[r2SCAN+rVV10] HfO2(-111) (monoclinic, clean surface), C atom (bonded to 3 F and C; one of 2 alike) of intact adsorbed hexafluoroacetylacetone (enol), θ = 0.76 nm⁻² (remark: at best metastable, as a reacted form is lower): shortest bond length C-F = 1.34 Å, longest bond length C-F = 1.35 Å, bond length C-C = 1.55 Å, height above the adsorbate-free surface's top heavy atom = 2.1 Å
[r2SCAN+rVV10] β-Si3N4(0001) surface with 6.0 NH2 and 6.0 NH groups per nm², C atom (in C2F3O2, which has no bond to the surface; bonded to 3 F and C) of reacted CF3COOH (split into C2F3O2 (with no bond to the surface) and H (on N)), θ = 0.67 nm⁻² (remark: other products may be lower): shortest bond length C-F = 1.34 Å, longest bond length C-F = 1.36 Å, bond length C-C = 1.56 Å, height above the adsorbate-free surface's top heavy atom = 2.6 Å
[r2SCAN+rVV10] H-terminated Si(111) (one H per top-layer Si atom), C atom (in C5H3F6O2; bonded to 3 F and C; one of 2 alike) of reacted hexafluoroacetylacetone (enol) (turned into C5H3F6O2 (with H from the slab, on Si)), θ = 0.87 nm⁻² (remark: other products may be lower): shortest bond length C-F = 1.34 Å, longest bond length C-F = 1.35 Å, bond length C-C = 1.51 Å, height above the adsorbate-free surface's top heavy atom = 4.4 Å
[r2SCAN+rVV10] clean NiSi(010) slab (Miller indices referred to the Pnma cell with b shortest), C atom (in C4F6, which has no bond to the surface; bonded to 2 F and 2 C; one of 2 alike) of reacted octafluorocyclobutane (split into C4F6 (with no bond to the surface) and 2 × F (on Si)), θ = 0.89 nm⁻² (remark: the thin slab distorts; the surface is metastable, as it has a lower form; other products may be lower): shortest bond length C-F = 1.34 Å, longest bond length C-F = 1.36 Å, shortest bond length C-C = 1.50 Å, longest bond length C-C = 1.57 Å, height above the adsorbate-free surface's top heavy atom = 3.6 Å
[r2SCAN+rVV10] amorphous Si2N2O with 1.7 NH2, 3.4 OH and 3.4 NH per nm², C atom (in C5HF6O2, which has no bond to the surface; bonded to 3 F and C; one of 2 alike) of reacted hexafluoroacetylacetone (enol) (split into C5HF6O2 (with no bond to the surface) and H (on N)), θ = 0.85 nm⁻² (remark: one small patch, and a learned potential made the glass; the surface is metastable, as it has a lower form; other products may be lower): shortest bond length C-F = 1.34 Å, longest bond length C-F = 1.35 Å, bond length C-C = 1.54 Å, height above the adsorbate-free surface's top heavy atom = 2.0 Å
[r2SCAN+rVV10] Ru(0001) slab with an ordered (2×2) overlayer of O adatoms in threefold hcp positions (¼ monolayer), C atom (bonded to 2 F and C, and to O of the surface) of intact adsorbed hexafluorobutadiene, θ = 0.99 nm⁻² (remark: at best metastable, as a reacted form is lower; a bond of the surface opens): shortest bond length C-F = 1.35 Å, longest bond length C-F = 1.37 Å, bond length C-C = 1.55 Å, bond length C-O (to the surface) = 1.35 Å, height above the adsorbate-free surface's top heavy atom = 1.4 Å
[r2SCAN+rVV10] dried amorphous SiO2 substrate with exposed, strained silicon sites and 1.4 × 10¹⁴ free OH groups per cm², C atom (in C2F3O2; bonded to 3 F and C) of reacted CF3COOH (split into C2F3O2 (on Si) and H (on O)), θ = 0.69 nm⁻² (remark: one small patch, and a learned potential made the glass; the surface is metastable, as it has a lower form; other products may be lower): shortest bond length C-F = 1.33 Å, longest bond length C-F = 1.34 Å, bond length C-C = 1.54 Å, height above the adsorbate-free surface's top heavy atom = 2.3 Å
[r2SCAN+rVV10] pristine RuAl(110), C atom (bonded to 2 F and C, and to Ru of the surface; one of 2 alike) of intact adsorbed hexafluorobutadiene, θ = 1.00 nm⁻² (remark: at best metastable, as a reacted form is lower): shortest bond length C-F = 1.36 Å, longest bond length C-F = 1.37 Å, bond length C-C = 1.44 Å, bond length C-Ru (to the surface) = 2.08 Å, height above the adsorbate-free surface's top heavy atom = 2.2 Å
[r2SCAN+rVV10] Mo(110)-(2×1)-O (θ = 1/2, 3-fold hollow sites), C atom (bonded to 2 F and C, and to Mo of the surface; one of 2 alike) of intact adsorbed hexafluorobutadiene, θ = 0.89 nm⁻² (remark: a bond of the surface opens): shortest bond length C-F = 1.37 Å, longest bond length C-F = 1.44 Å, bond length C-C = 1.49 Å, bond length C-Mo (to the surface) = 2.23 Å, height above the adsorbate-free surface's top heavy atom = 1.1 Å
[r2SCAN+rVV10] bare CoSi2(111), ending in a Si-Co-Si trilayer, C atom (in C2F3O; bonded to 3 F and C) of reacted CF3COOH (split into OH (on Co and Si) and C2F3O (on Co and Si)), coverage 0.91 per nm² (remark: other products may be lower): shortest bond length C-F = 1.33 Å, longest bond length C-F = 1.34 Å, bond length C-C = 1.54 Å, height above the adsorbate-free surface's top heavy atom = 2.6 Å
[r2SCAN+rVV10] bare Rh(111), C atom (bonded to 3 F and C) of intact adsorbed CF3COOH, coverage 1.01 per nm²: shortest bond length C-F = 1.34 Å, longest bond length C-F = 1.35 Å, bond length C-C = 1.54 Å, height above the adsorbate-free surface's top heavy atom = 3.1 Å